Calculations on PuHg2Rb2Te4 in C2/m with r²SCAN+rVV10 yield a μ_Pu of 5.24 μ_B.
Calculations on SrCrVO5 in C2/c with r²SCAN+U yield a mean Sr Bader volume of 16.5 Å³, a mean Cr Bader volume of 7.8 Å³, a mean V Bader volume of 7.4 Å³ and a mean O Bader volume of 14.2 Å³.